Relaxed structures from a DFT study of Ni on Ga's site at the Ga core of the 30° Shockley partial in GaAs (F-43m)

They can include metastable forms and reference structures, such as a clean host or a free molecule. Learned potentials proposed many of the starting structures, and made any amorphous part.

The defect in the dipole's cell (As288Ga287Ni, net moment 1 μB), relaxed in r2SCAN:
576
Lattice="21.4436 -19.6645 0.9696 20.3312 19.6645 -0.8532 0 0 16.0337" pbc="T T T"
As 12.494 9.409 -0.358
Ga 28.725 10.219 -0.288
As 17.196 6.135 -0.18
Ga 26.46 6.934 -0.193
As 19.488 9.397 -0.165
As 26.427 9.386 -0.207
Ga 14.829 10.219 -0.236
Ga 21.805 10.208 -0.158
As 14.853 12.679 -0.217
Ga 24.115 13.477 -0.156
As 21.916 2.851 -0.059
Ga 17.262 3.684 -0.111
Ga 24.222 3.669 -0.079
As 24.153 6.122 -0.142
Ga 19.517 6.944 -0.146
As 21.804 12.663 -0.13
Ga 17.185 13.491 -0.143
As 17.247 15.947 -0.065
As 24.136 15.932 -0.085
Ga 19.579 16.778 -0.034
As 12.97 -0.457 0.142
As 19.729 -0.415 0.074
As 26.804 -0.397 0.096
Ga 15.216 0.414 0.057
Ga 22.032 0.399 0.063
Ga 12.988 -2.918 0.286
Ga 26.884 -2.849 0.264
As 29.297 -6.931 0.409
As 31.649 -3.567 0.422
Ga 10.73 -6.307 0.466
Ga 31.62 -6.051 0.507
As 10.758 -3.898 0.472
As 8.393 -7.011 0.591
Ga 6.1 -2.903 0.713
Ga 34.018 -2.778 0.808
As 6.139 -0.428 0.853
Ga 3.9 0.443 0.956
As 41.224 -0.424 1.084
As 34.116 -0.324 1.086
Ga 38.934 0.412 1.135
As 4.22 2.885 1.194
Ga 6.581 3.687 1.262
As 6.636 6.144 1.367
Ga 34.471 3.742 1.49
As 34.527 6.186 1.525
Ga 8.981 6.93 1.558
Ga 11.328 10.256 1.62
As 11.428 2.809 1.683
As 13.69 6.132 1.724
Ga 29.913 6.99 1.67
As 29.893 9.43 1.692
As 9.582 -0.623 1.76
As 32.239 2.825 1.759
Ga 13.744 3.676 1.801
As 27.624 6.134 1.802
Ga 16.018 6.948 1.808
As 16 9.405 1.783
As 22.962 9.389 1.843
Ga 18.326 10.216 1.836
Ga 25.271 10.201 1.805
As 25.263 12.652 1.83
As 18.435 2.858 1.918
As 25.382 2.855 1.929
Ga 20.747 3.672 1.931
Ga 27.679 3.678 1.872
As 20.68 6.124 1.868
Ga 22.993 6.936 1.861
As 18.338 12.672 1.864
Ga 20.659 13.488 1.885
Ga 23.025 16.774 1.948
Ga 25.526 0.402 2.034
As 20.709 15.943 1.962
As 16.28 -0.415 2.118
As 23.224 -0.42 2.064
Ga 11.765 0.395 2.075
Ga 18.579 0.409 2.078
As 18.738 -16.788 2.186
Ga 21.047 -15.955 2.16
As 21.11 -13.499 2.242
As 21.047 -3.684 2.197
Ga 16.411 -2.868 2.219
Ga 23.36 -2.871 2.203
As 30.236 -0.313 2.213
Ga 16.499 -12.673 2.301
Ga 23.429 -12.68 2.256
As 16.503 -10.221 2.329
As 23.455 -10.222 2.288
Ga 18.811 -9.405 2.286
Ga 25.78 -9.405 2.334
As 18.791 -6.952 2.273
As 25.779 -6.945 2.314
Ga 14.157 -6.159 2.349
Ga 21.103 -6.137 2.26
As 14.118 -3.705 2.306
As 28.086 -3.649 2.306
Ga 28.108 -6.115 2.387
Ga 9.557 -3.012 2.404
Ga 30.422 -2.778 2.378
Ni 32.345 0.551 2.351
As 30.449 -10.258 2.488
Ga 11.877 -9.443 2.461
As 11.863 -7 2.491
As 32.789 -6.933 2.54
Ga 7.235 -6.205 2.611
Ga 35.128 -6.138 2.739
As 7.251 -3.76 2.663
Ga 7.493 0.414 2.74
As 35.178 -3.678 2.805
Ga 37.53 -2.878 2.91
As 2.831 -0.425 2.966
Ga 0.545 0.42 3.02
As 37.725 -0.419 3.094
Ga 35.426 0.409 3.083
As 7.797 2.827 3.255
As 35.635 2.871 3.429
Ga 33.376 6.986 3.547
Ga 10.171 3.587 3.609
As 10.164 6.072 3.596
Ga 31.07 3.832 3.652
As 31.049 6.25 3.674
Ga 12.493 6.933 3.702
As 12.494 9.407 3.652
Ga 28.739 10.218 3.718
As 14.929 2.854 3.85
As 17.191 6.127 3.829
Ga 26.465 6.948 3.809
As 19.49 9.395 3.842
As 26.432 9.399 3.8
Ga 14.824 10.228 3.772
As 14.841 12.693 3.79
As 21.917 2.853 3.947
As 28.82 2.871 3.877
Ga 17.255 3.673 3.901
Ga 24.219 3.67 3.926
As 24.16 6.124 3.864
Ga 19.513 6.94 3.864
Ga 21.808 10.21 3.851
As 21.817 12.667 3.877
Ga 17.175 13.497 3.867
Ga 24.131 13.486 3.852
As 24.182 15.945 3.92
As 17.227 15.953 3.946
Ga 19.556 16.778 3.976
As 19.769 -0.418 4.073
As 26.586 -0.432 4.098
Ga 15.059 0.41 4.091
Ga 22.064 0.403 4.058
Ga 28.844 0.396 4.067
As 22.185 -16.783 4.159
Ga 17.593 -15.959 4.209
Ga 24.513 -15.953 4.175
As 17.579 -3.69 4.22
As 24.531 -3.695 4.232
Ga 19.881 -2.869 4.191
As 12.734 -0.436 4.198
As 17.642 -13.502 4.287
As 24.583 -13.498 4.264
Ga 19.951 -12.681 4.255
Ga 26.915 -12.686 4.33
As 19.966 -10.225 4.288
Ga 15.348 -9.414 4.344
Ga 22.282 -9.41 4.288
As 15.328 -6.965 4.337
As 22.266 -6.957 4.273
Ga 17.631 -6.143 4.279
Ga 24.586 -6.147 4.301
Ga 12.942 -2.886 4.298
Ga 26.85 -2.873 4.269
As 13.048 -10.243 4.431
As 26.949 -10.225 4.353
As 29.294 -6.938 4.418
As 31.65 -3.613 4.431
Ga 29.282 -9.41 4.464
Ga 10.672 -6.144 4.483
Ga 31.625 -6.089 4.516
As 10.638 -3.664 4.496
As 8.386 -6.998 4.6
Ga 6.17 -2.905 4.716
Ga 34.01 -2.844 4.806
As 6.416 -0.44 4.811
Ga 32.066 0.671 4.824
Ga 4.089 0.415 4.928
As 34.251 -0.393 5.1
As 41.124 -0.42 5.1
Ga 38.825 0.419 5.149
As 4.25 2.872 5.193
Ga 6.597 3.676 5.256
Ga 34.501 3.741 5.447
As 6.647 6.138 5.364
As 34.525 6.185 5.529
As 32.199 2.983 5.617
Ga 8.986 6.929 5.56
Ga 11.329 10.252 5.631
As 11.388 2.786 5.715
As 13.678 6.115 5.738
Ga 29.905 6.994 5.709
As 29.892 9.433 5.713
Ga 13.726 3.651 5.82
As 27.612 6.147 5.814
Ga 16.01 6.939 5.816
As 15.997 9.399 5.786
Ga 18.325 10.212 5.841
Ga 25.271 10.196 5.816
As 25.258 12.645 5.845
As 18.441 2.857 5.925
As 25.367 2.856 5.943
Ga 20.751 3.671 5.94
Ga 27.656 3.696 5.856
As 20.683 6.123 5.875
Ga 22.996 6.934 5.867
As 22.961 9.386 5.852
As 18.34 12.669 5.865
Ga 20.661 13.488 5.887
Ga 23.031 16.78 5.939
As 30.17 -0.371 6.02
As 20.714 15.945 5.956
As 16.305 -0.421 6.066
As 23.18 -0.425 6.1
Ga 18.597 0.408 6.051
Ga 25.463 0.403 6.09
As 18.715 -16.787 6.202
Ga 21.032 -15.957 6.174
As 21.039 -3.689 6.212
Ga 16.412 -2.873 6.213
Ga 23.351 -2.876 6.217
As 21.099 -13.501 6.252
Ga 16.497 -12.672 6.305
Ga 23.419 -12.678 6.266
As 16.5 -10.221 6.341
As 23.448 -10.223 6.297
Ga 18.809 -9.407 6.298
Ga 25.774 -9.41 6.346
As 18.786 -6.955 6.287
As 25.771 -6.953 6.321
Ga 14.162 -6.163 6.343
Ga 21.098 -6.142 6.272
As 14.12 -3.71 6.284
As 28.065 -3.669 6.309
Ga 30.392 -2.807 6.348
Ga 11.63 0.384 6.273
Ga 11.876 -9.447 6.436
As 11.865 -7.005 6.433
Ga 28.099 -6.129 6.396
As 30.45 -10.26 6.494
As 32.789 -6.939 6.557
Ga 7.23 -6.218 6.63
Ga 9.525 -3.011 6.621
As 7.228 -3.777 6.709
Ga 35.123 -6.131 6.757
As 35.16 -3.665 6.84
Ga 37.513 -2.87 6.925
As 2.86 -0.416 6.898
Ga 7.354 0.433 6.941
Ga 0.565 0.42 6.963
As 37.632 -0.404 7.135
Ga 35.315 0.463 7.233
As 9.519 -0.617 7.252
As 7.76 2.853 7.283
As 35.579 2.907 7.454
Ga 10.149 3.604 7.631
As 10.155 6.083 7.607
Ga 33.37 6.989 7.558
Ga 31.072 3.714 7.686
As 31.07 6.169 7.678
Ga 12.49 6.934 7.712
As 12.495 9.407 7.661
Ga 28.726 10.217 7.731
As 17.198 6.134 7.837
Ga 26.457 6.939 7.828
As 26.427 9.389 7.813
Ga 14.828 10.223 7.776
As 14.851 12.686 7.792
As 14.952 2.853 7.858
As 28.799 2.887 7.867
Ga 17.265 3.683 7.908
Ga 24.217 3.67 7.943
As 24.152 6.122 7.878
Ga 19.519 6.942 7.872
As 19.489 9.396 7.851
Ga 21.807 10.207 7.86
As 21.805 12.662 7.886
Ga 17.183 13.495 7.868
Ga 24.116 13.476 7.861
As 24.137 15.931 7.93
As 17.244 15.951 7.939
Ga 28.971 0.447 7.992
As 21.913 2.85 7.962
Ga 19.575 16.781 7.975
As 19.723 -0.417 8.097
As 26.682 -0.415 8.073
Ga 15.22 0.414 8.077
Ga 22.023 0.399 8.089
As 22.192 -16.785 8.156
Ga 17.567 -15.96 8.221
Ga 24.521 -15.957 8.172
As 17.562 -3.686 8.231
As 24.537 -3.688 8.24
Ga 19.867 -2.868 8.203
As 12.973 -0.457 8.161
As 17.632 -13.503 8.297
As 24.586 -13.502 8.263
Ga 19.944 -12.684 8.265
Ga 26.92 -12.697 8.332
As 19.966 -10.228 8.297
Ga 22.282 -9.411 8.298
As 15.312 -6.961 8.349
As 22.269 -6.956 8.282
Ga 17.619 -6.141 8.29
Ga 24.589 -6.143 8.31
Ga 12.99 -2.919 8.304
Ga 26.856 -2.864 8.277
As 13.027 -10.225 8.44
As 26.95 -10.233 8.36
Ga 15.336 -9.414 8.354
As 29.291 -6.941 8.428
As 31.636 -3.591 8.431
Ga 29.282 -9.414 8.472
Ga 10.732 -6.308 8.484
Ga 31.619 -6.073 8.521
As 10.759 -3.898 8.49
As 8.395 -7.013 8.61
Ga 6.101 -2.905 8.73
Ga 33.995 -2.803 8.852
As 6.139 -0.429 8.866
Ga 3.9 0.442 8.965
As 41.194 -0.418 9.079
Ga 38.893 0.415 9.12
As 34.136 -0.358 9.239
As 4.221 2.884 9.21
Ga 6.582 3.686 9.279
As 6.637 6.144 9.384
Ga 34.481 3.749 9.508
As 34.525 6.19 9.544
Ga 8.981 6.93 9.575
Ga 11.328 10.255 9.638
As 11.429 2.809 9.701
As 32.186 2.99 9.701
As 13.69 6.132 9.742
Ga 29.913 6.985 9.696
As 29.895 9.426 9.712
As 9.582 -0.623 9.778
Ga 13.745 3.675 9.819
As 27.624 6.133 9.823
Ga 16.018 6.949 9.823
As 16 9.406 9.795
Ga 18.326 10.217 9.85
Ga 25.273 10.2 9.827
As 25.263 12.652 9.849
As 18.438 2.858 9.939
Ga 27.68 3.679 9.901
As 20.683 6.124 9.888
Ga 22.996 6.935 9.883
As 22.963 9.388 9.862
As 18.338 12.673 9.875
Ga 20.658 13.489 9.898
As 30.035 -0.411 10.03
As 25.384 2.853 9.952
Ga 20.751 3.671 9.955
As 20.707 15.946 9.972
Ga 23.024 16.775 9.961
As 16.284 -0.415 10.14
As 23.222 -0.421 10.092
Ga 11.766 0.395 10.093
Ga 18.584 0.409 10.104
Ga 25.521 0.401 10.072
As 18.72 -16.789 10.198
Ga 21.035 -15.959 10.173
As 21.044 -3.686 10.216
Ga 16.412 -2.868 10.238
Ga 23.357 -2.873 10.225
As 21.102 -13.504 10.257
Ga 16.497 -12.67 10.319
Ga 23.423 -12.686 10.272
As 16.501 -10.22 10.346
As 23.448 -10.229 10.305
Ga 18.81 -9.406 10.304
As 18.789 -6.953 10.291
As 25.766 -6.959 10.33
Ga 21.101 -6.139 10.278
As 14.119 -3.705 10.324
As 28.051 -3.683 10.32
Ga 25.772 -9.416 10.352
Ga 14.158 -6.16 10.367
Ga 28.091 -6.138 10.405
Ga 9.557 -3.012 10.421
Ga 30.372 -2.826 10.363
Ga 32.171 0.649 10.404
As 30.449 -10.259 10.505
Ga 11.879 -9.446 10.48
As 11.863 -7.002 10.509
As 32.792 -6.934 10.559
Ga 7.237 -6.208 10.631
As 7.252 -3.762 10.681
Ga 35.134 -6.148 10.759
As 35.19 -3.691 10.83
Ga 7.491 0.413 10.756
Ga 37.545 -2.888 10.926
As 2.827 -0.424 10.971
Ga 0.541 0.422 11.016
As 37.788 -0.434 11.121
Ga 35.508 0.373 11.194
As 7.796 2.827 11.272
As 35.619 2.857 11.454
Ga 10.17 3.587 11.626
As 10.164 6.073 11.613
Ga 33.383 6.986 11.575
Ga 31.093 3.839 11.731
As 31.057 6.253 11.705
Ga 12.492 6.934 11.72
As 12.493 9.409 11.671
Ga 28.744 10.208 11.742
As 17.19 6.128 11.846
Ga 26.473 6.943 11.836
As 26.435 9.395 11.821
Ga 14.827 10.222 11.788
As 14.847 12.683 11.807
As 14.929 2.854 11.867
As 28.85 2.859 11.889
Ga 17.255 3.674 11.919
As 24.166 6.121 11.886
Ga 19.512 6.942 11.881
As 19.489 9.397 11.858
Ga 21.807 10.212 11.867
As 21.814 12.669 11.893
Ga 17.179 13.489 11.883
Ga 24.129 13.488 11.869
As 24.178 15.947 11.936
As 21.928 2.853 11.971
Ga 24.233 3.667 11.955
As 17.237 15.944 11.962
Ga 19.564 16.775 11.991
As 19.784 -0.415 12.1
As 26.645 -0.423 12.117
Ga 15.058 0.41 12.109
Ga 22.085 0.403 12.096
Ga 28.931 0.382 12.071
As 22.181 -16.782 12.17
Ga 17.578 -15.962 12.226
Ga 24.51 -15.953 12.188
As 17.582 -3.688 12.239
Ga 19.885 -2.867 12.213
As 12.733 -0.437 12.216
As 17.64 -13.503 12.304
As 24.583 -13.498 12.279
Ga 19.949 -12.682 12.272
Ga 26.915 -12.684 12.347
As 19.966 -10.226 12.305
Ga 22.282 -9.41 12.306
As 22.267 -6.955 12.291
Ga 17.634 -6.141 12.297
Ga 24.588 -6.144 12.32
As 24.536 -3.691 12.251
Ga 12.941 -2.886 12.316
Ga 26.856 -2.869 12.294
As 26.95 -10.223 12.37
Ga 15.351 -9.412 12.363
As 15.33 -6.963 12.355
As 29.299 -6.932 12.434
As 31.661 -3.581 12.434
As 13.052 -10.243 12.451
Ga 29.285 -9.405 12.481
Ga 10.672 -6.146 12.501
Ga 31.63 -6.063 12.526
As 10.638 -3.665 12.513
As 8.387 -7.004 12.62
Ga 6.168 -2.904 12.732
Ga 34.05 -2.845 12.843
As 6.41 -0.439 12.826
Ga 4.082 0.417 12.941
Ga 32.281 0.641 12.894
As 41.166 -0.425 13.114
As 34.418 -0.434 13.232
Ga 38.887 0.42 13.17
As 4.247 2.874 13.207
Ga 6.595 3.677 13.271
As 6.646 6.139 13.38
Ga 34.523 3.745 13.492
As 34.54 6.189 13.555
Ga 8.986 6.932 13.577
Ga 11.327 10.263 13.647
As 11.386 2.786 13.731
As 32.244 2.964 13.676
As 29.898 9.42 13.74
Ga 13.724 3.651 13.836
As 13.677 6.115 13.754
As 27.627 6.131 13.836
Ga 16.009 6.939 13.833
Ga 29.921 6.975 13.751
As 15.997 9.398 13.804
Ga 25.27 10.196 13.833
As 18.441 2.859 13.941
Ga 27.697 3.674 13.886
As 20.683 6.125 13.891
Ga 22.996 6.935 13.884
As 22.96 9.388 13.868
Ga 18.324 10.211 13.859
As 25.257 12.646 13.862
As 18.34 12.668 13.885
Ga 20.661 13.488 13.905
As 30.286 -0.342 14.037
As 25.398 2.852 13.969
Ga 20.752 3.672 13.957
As 20.715 15.944 13.976
Ga 23.031 16.781 13.958
As 16.305 -0.42 14.082
As 23.238 -0.416 14.131
Ga 18.597 0.409 14.069
Ga 25.547 0.402 14.131
As 18.719 -16.783 14.214
Ga 21.033 -15.953 14.186
As 21.05 -3.682 14.231
Ga 16.413 -2.873 14.23
Ga 23.364 -2.868 14.239
As 21.103 -13.498 14.268
Ga 16.506 -12.665 14.326
Ga 23.422 -12.674 14.282
As 23.452 -10.218 14.313
Ga 18.815 -9.402 14.316
As 18.792 -6.949 14.305
As 25.779 -6.945 14.338
Ga 21.105 -6.135 14.291
As 14.12 -3.71 14.301
As 28.087 -3.655 14.325
Ga 11.626 0.384 14.289
As 16.507 -10.216 14.359
Ga 25.778 -9.404 14.362
As 11.866 -7.006 14.45
Ga 14.162 -6.163 14.36
Ga 28.108 -6.116 14.41
Ga 30.416 -2.78 14.367
As 30.451 -10.256 14.511
Ga 11.878 -9.447 14.455
As 32.787 -6.924 14.573
Ga 7.229 -6.217 14.646
Ga 9.523 -3.01 14.637
As 7.225 -3.776 14.725
Ga 35.132 -6.149 14.778
As 35.185 -3.694 14.861
Ga 37.534 -2.881 14.946
As 2.868 -0.416 14.92
Ga 0.577 0.423 14.99
Ga 7.348 0.434 14.957
As 37.759 -0.425 15.166
As 9.515 -0.616 15.267
Ga 35.484 0.438 15.276
As 7.758 2.853 15.3
As 35.617 2.899 15.484
Ga 10.148 3.605 15.647
As 10.154 6.084 15.623
Ga 33.376 6.993 15.579
As 31.094 6.136 15.72
Ga 12.488 6.936 15.728
Ga 31.153 3.664 15.775
As 14.95 2.853 15.873
As 28.852 2.881 15.904
Ga 29.151 0.452 16.088
As 22.194 -16.782 16.172
Ga 17.585 -15.952 16.244
Ga 24.522 -15.954 16.188
As 17.564 -3.685 16.248
Ga 19.869 -2.866 16.218
As 17.645 -13.496 16.316
As 24.588 -13.498 16.279
Ga 19.954 -12.677 16.283
Ga 26.922 -12.693 16.349
As 19.974 -10.221 16.314
Ga 22.289 -9.403 16.316
As 22.28 -6.947 16.3
Ga 17.621 -6.138 16.306
Ga 24.602 -6.131 16.327
As 24.559 -3.675 16.258
As 26.953 -10.228 16.376
Ga 15.34 -9.412 16.372
As 15.314 -6.96 16.366
As 13.031 -10.222 16.458
Ga 29.285 -9.406 16.489
